First-principles data

monoclinic La$_3$Cu$_3$BiSb$_3$ in C2 | DFT-r2SCAN | V/N 25 Å^3/atom
rhombohedral K$_3$SbSeS$_3$ in R3c | r2SCAN+rVV10 | V/N 29 Å^3/atom
ScHfIrPtSb2 in R3m | r2SCAN+rVV10 | V/N 21 Å^3/atom
monoclinic Sc$_3$B$_3$N in C2/m | DFT-PBEsol | V/N 11 Å^3/atom
LiNi3 in Pm-3m | DFT-r2SCAN | V/N 11 Å^3/atom
Ag3Pb2Ge3As6 in I-43m | DFT-r2SCAN | V/N 24 Å^3/atom
orthorhombic MgCdSb$_2$ in P2$_1$2$_1$2$_1$ | r2SCAN+rVV10 | V/N 29 Å^3/atom
cubic ScNiZnAl in F-43m | DFT-r2SCAN | V/N 15 Å^3/atom